Simulation summary

## Ti<sub>6</sub>WIr<sub>5</sub> [Cmmm, orthorhombic], neutral Ir vacancy (site 2 of 3), relative to the pure elements, supercell of 36 atoms
PET-OMat-S (machine-learned potential) results
formation energy E<sub>f</sub>: 2.26 eV

## NaLiMg<sub>4</sub>In<sub>2</sub>Se<sub>8</sub> [Pm, monoclinic]
hybrid DFT (HSE06) results
calculated E<sub>g</sub>: 2.06 eV

## Cd2Hg2Mg3Zn3Se10 [Pm]
DFT (r2SCAN) results
absorption edge at α = 10 μm⁻¹: 2.877 eV
R at 589 nm: 20.58 %
real refractive index (589 nm): 2.637
589 nm extinction coefficient: 0.231
real refractive index (193 nm): 2.044

## K2H2AlOF5 [Cmcm], Ge substituting for Al, 1 in 4
DFT (LDA) results
remark: doubtful: it includes the strain energy of another functional's geometry
substitution energy: 6.74 eV

## cotunnite PbCl<sub>2</sub> [Pnma, orthorhombic], (001) surface plane, t<sub>film</sub> = 14.9 Å
hybrid DFT (HSE06) results
E<sub>vac</sub> − E<sub>VBM</sub>: 7.78 eV

## La4B2O2N3 [Cm]
SevenNet-l3i5 (machine-learned potential) results
S-wave velocity of the polycrystalline material: 2.714 km/s
Debye characteristic temperature from elastic data: 369.7 K

## LaCuO<sub>3</sub> [P2<sub>1</sub>/c, monoclinic]
PBEsol+U+D3(BJ) results
calculated E<sub>g</sub>: 1.21 eV

## NbVS<sub>4</sub> [C2/m, monoclinic]
rVV10 results
V/N: 18.9 Å³ per atom